With PBEsol, harmonic, we obtain for half-Heusler RhZrSb (element: Sb) a PBEsol rms displacement of Sb along one axis at 298 K of 0.065 Å.